First-principles data

[LAK on r²SCAN+rVV10 geometries] 2H-stacked WSe₂ (P63/mmc) in which bromine substitutes for 2.08% of the selenium atoms (impurity density 6.7×10²⁰ cm⁻³), bulk layered material, ordered neutral dopants, lattice constants fixed at pristine r2SCAN+rVV10 values, SOC neglected (remark: not checked against measurements): conduction valley energy at k = K + 0.25(H − K) relative to the CBM in the undoped host = 0.262 eV, doping-induced change in the energy of the conduction valley at 0.25 of the way along K→H relative to the CBM = 0.070 eV, depth of the K valence valley below the VBM, undoped host = 0.222 eV, doped-minus-undoped depth of the valence valley at K below the valence band edge = -0.006 eV
[r²SCAN on r²SCAN+rVV10 geometries] 2H-stacked WS₂ (P63/mmc) in which vanadium substitutes for 3.12% of the tungsten atoms (impurity density 5.7×10²⁰ cm⁻³), bulk layered material, ordered neutral dopants, lattice constants fixed at pristine r2SCAN+rVV10 values, SOC neglected (remark: not checked against measurements): conduction valley energy at k = K + 0.25(H − K) relative to the CBM in the undoped host = 0.168 eV, doping-induced change in the energy of the conduction valley at 0.25 of the way along K→H relative to the CBM = -0.031 eV
[r²SCAN on r²SCAN+rVV10 geometries] 2H-WSe2 (P63/mmc) with Ru on 4.17% of the W sites (6.7×10²⁰ cm⁻³), bulk layered crystal, periodic array of neutral dopants, at the undoped r2SCAN+rVV10 lattice, site symmetry mm2, no spin-orbit coupling (remark: not checked against measurements; another form is close in energy, and other methods may prefer it): conduction valley energy at k = K + 0.25(H − K) relative to the CBM in the undoped host = 0.255 eV, doping-induced change in the energy of the conduction valley at 0.25 of the way along K→H relative to the CBM = 0.036 eV, depth of the K valence valley below the VBM, undoped host = 0.224 eV, doped-minus-undoped depth of the valence valley at K below the valence band edge = -0.033 eV